Calculated properties

According to PET-OMat-S (machine-learned potential), Ca$_2$Zn$_3$Al (P6$_3$/mmc) has a stiffness matrix element C44 of 30.13 GPa, a polycrystalline Poisson's ratio ν (Hill average) of 0.255, a longitudinal acoustic velocity (polycrystalline average) of 4.511 km/s, a v$_t$ (polycrystal) of 2.588 km/s and a Debye temperature Θ$_D$ from the average sound velocity of 313.1 K. According to EAM (force field), TaWMo4Al2 (R-3m) has a stiffness matrix element C44 of 71.54 GPa, a polycrystalline Poisson's ratio ν (Hill average) of 0.316, a longitudinal acoustic velocity (polycrystalline average) of 5.231 km/s, a v$_t$ (polycrystal) of 2.716 km/s and a Debye temperature Θ$_D$ from the average sound velocity of 355.3 K. At the PET-MAD-S 1.6 (machine-learned potential) level, Ag5Cu2 (I4/mmm) shows a stiffness matrix element C44 of 51.57 GPa, a polycrystalline Poisson's ratio ν (Hill average) of 0.349, a longitudinal acoustic velocity (polycrystalline average) of 3.691 km/s, a v$_t$ (polycrystal) of 1.776 km/s and a Debye temperature Θ$_D$ from the average sound velocity of 237.5 K. At the EAM (force field) level, Ta$_3$Au$_2$ (I4/mmm) (remark: doubtful: it relaxed to a cell whose proportions differ from the given one's by over 8%) shows a stiffness matrix element C44 of 65.04 GPa, a polycrystalline Poisson's ratio ν (Hill average) of 0.375, a longitudinal acoustic velocity (polycrystalline average) of 3.563 km/s, a v$_t$ (polycrystal) of 1.595 km/s and a Debye temperature Θ$_D$ from the average sound velocity of 203.5 K. At the SevenNet-l3i5 (machine-learned potential) level, ScNi$_2$Ag (P4/mmm) shows a stiffness matrix element C44 of 61.28 GPa and a polycrystalline Poisson's ratio ν (Hill average) of 0.343. According to SevenNet-0 (machine-learned potential), K$_2$HF (R$\bar{3}$m) has a stiffness matrix element C44 of 15.40 GPa, a polycrystalline Poisson's ratio ν (Hill average) of 0.297, a longitudinal acoustic velocity (polycrystalline average) of 4.895 km/s, a v$_t$ (polycrystal) of 2.631 km/s and a Debye temperature Θ$_D$ from the average sound velocity of 316.1 K. According to MACE-MPA-0 (machine-learned potential), MgNi2AuN (P4/mmm) has a stiffness matrix element C44 of 41.34 GPa and a polycrystalline Poisson's ratio ν (Hill average) of 0.317. At the PET-OMAD-S (machine-learned potential) level, TiTa$_4$Mo$_5$ (P4/mmm) shows a stiffness matrix element C44 of 28.61 GPa, a polycrystalline Poisson's ratio ν (Hill average) of 0.403, a longitudinal acoustic velocity (polycrystalline average) of 4.472 km/s, a v$_t$ (polycrystal) of 1.804 km/s and a Debye temperature Θ$_D$ from the average sound velocity of 240.8 K. According to MACE-MPA-0 (machine-learned potential), Zr4TiN5 (I4/m) has a stiffness matrix element C44 of 108.7 GPa, a polycrystalline Poisson's ratio ν (Hill average) of 0.282, a longitudinal acoustic velocity (polycrystalline average) of 7.907 km/s, a v$_t$ (polycrystal) of 4.354 km/s and a Debye temperature Θ$_D$ from the average sound velocity of 634.9 K. According to PET-OMat-S (machine-learned potential), Ni$_2$AgIn$_2$ (P3m1) has a stiffness matrix element C44 of 30.71 GPa, a polycrystalline Poisson's ratio ν (Hill average) of 0.352, a longitudinal acoustic velocity (polycrystalline average) of 3.975 km/s, a v$_t$ (polycrystal) of 1.900 km/s and a Debye temperature Θ$_D$ from the average sound velocity of 244.9 K. At the SevenNet-l3i5 (machine-learned potential) level, K2HfF6 (P-62m) shows a stiffness matrix element C44 of 15.11 GPa, a polycrystalline Poisson's ratio ν (Hill average) of 0.299, a longitudinal acoustic velocity (polycrystalline average) of 4.105 km/s, a v$_t$ (polycrystal) of 2.200 km/s and a Debye temperature Θ$_D$ from the average sound velocity of 300.9 K. According to PET-OMAD-S (machine-learned potential), Pd$_2$Ag$_2$Al (I4/mmm) has a stiffness matrix element C44 of 69.26 GPa, a polycrystalline Poisson's ratio ν (Hill average) of 0.342, a longitudinal acoustic velocity (polycrystalline average) of 4.514 km/s, a v$_t$ (polycrystal) of 2.213 km/s and a Debye temperature Θ$_D$ from the average sound velocity of 299.2 K. According to MACE-MPA-0 (machine-learned potential), Mo$_2$WAl (P4/mmm) has a stiffness matrix element C44 of 74.73 GPa, a polycrystalline Poisson's ratio ν (Hill average) of 0.345, a longitudinal acoustic velocity (polycrystalline average) of 5.403 km/s, a v$_t$ (polycrystal) of 2.629 km/s and a Debye temperature Θ$_D$ from the average sound velocity of 353.4 K. According to PET-OMat-S (machine-learned potential), LaYCu$_2$Si$_2$ (P$\bar{3}$m1) has a stiffness matrix element C44 of 56.57 GPa, a polycrystalline Poisson's ratio ν (Hill average) of 0.249, a longitudinal acoustic velocity (polycrystalline average) of 5.248 km/s, a v$_t$ (polycrystal) of 3.033 km/s and a Debye temperature Θ$_D$ from the average sound velocity of 369.9 K. At the MACE-MPA-0 (machine-learned potential) level, Mg$_2$Y$_3$Sc (P4/mmm) shows a stiffness matrix element C44 of 40.19 GPa, a polycrystalline Poisson's ratio ν (Hill average) of 0.270, a longitudinal acoustic velocity (polycrystalline average) of 4.514 km/s, a v$_t$ (polycrystal) of 2.534 km/s and a Debye temperature Θ$_D$ from the average sound velocity of 276.2 K. According to PET-OMat-S (machine-learned potential), Ti$_6$MnP$_2$ (P$\bar{6}$2m) has a stiffness matrix element C44 of 88.87 GPa, a polycrystalline Poisson's ratio ν (Hill average) of 0.293, a longitudinal acoustic velocity (polycrystalline average) of 6.923 km/s, a v$_t$ (polycrystal) of 3.746 km/s and a Debye temperature Θ$_D$ from the average sound velocity of 506.4 K. At the PBEsol level, TiPdNiGa (F$\bar{4}$3m) shows a stiffness matrix element C44 of 73.83 GPa and a polycrystalline Poisson's ratio ν (Hill average) of 0.419. At the SevenNet-l3i5 (machine-learned potential) level, V$_4$AuSiC$_2$ (P$\bar{6}$m2) shows a stiffness matrix element C44 of 60.71 GPa, a polycrystalline Poisson's ratio ν (Hill average) of 0.353, a longitudinal acoustic velocity (polycrystalline average) of 5.966 km/s, a v$_t$ (polycrystal) of 2.843 km/s and a Debye temperature Θ$_D$ from the average sound velocity of 416.2 K. At the SevenNet-0 (machine-learned potential) level, HfTiNbN$_3$ (P3m1) shows a stiffness matrix element C44 of 137.3 GPa, a polycrystalline Poisson's ratio ν (Hill average) of 0.360, a longitudinal acoustic velocity (polycrystalline average) of 6.548 km/s, a v$_t$ (polycrystal) of 3.066 km/s and a Debye temperature Θ$_D$ from the average sound velocity of 464.9 K. According to PET-OMat-S (machine-learned potential), YMnC$_2$ (P6$_3$/mmc) has a stiffness matrix element C44 of 133.9 GPa, a polycrystalline Poisson's ratio ν (Hill average) of 0.173, a longitudinal acoustic velocity (polycrystalline average) of 6.657 km/s, a v$_t$ (polycrystal) of 4.184 km/s and a Debye temperature Θ$_D$ from the average sound velocity of 604.0 K. At the PET-OMat-S (machine-learned potential) level, Ta$_5$Ru$_7$ (P$\bar{3}$m1) shows a stiffness matrix element C44 of 39.68 GPa, a highest zone-center phonon frequency of the computed cell of 312.0 cm⁻¹, a polycrystalline Poisson's ratio ν (Hill average) of 0.382, a longitudinal acoustic velocity (polycrystalline average) of 4.862 km/s, a v$_t$ (polycrystal) of 2.125 km/s and a Debye temperature Θ$_D$ from the average sound velocity of 283.8 K. At the MACE-MPA-0 (machine-learned potential) level, RuCo$_2$Ni$_2$Al$_5$ (P4mm) shows a stiffness matrix element C44 of 116.6 GPa, a polycrystalline Poisson's ratio ν (Hill average) of 0.272, a longitudinal acoustic velocity (polycrystalline average) of 6.895 km/s, a v$_t$ (polycrystal) of 3.857 km/s and a Debye temperature Θ$_D$ from the average sound velocity of 555.2 K. According to MACE-MPA-0 (machine-learned potential), VNiGa$_2$ (P4/mmm) has a stiffness matrix element C44 of 76.72 GPa, a polycrystalline Poisson's ratio ν (Hill average) of 0.323, a longitudinal acoustic velocity (polycrystalline average) of 5.053 km/s, a v$_t$ (polycrystal) of 2.583 km/s and a Debye temperature Θ$_D$ from the average sound velocity of 363.8 K. According to EAM (force field), PtAg$_3$ (P$\bar{6}$m2) has a stiffness matrix element C44 of 28.86 GPa and a polycrystalline Poisson's ratio ν (Hill average) of 0.356.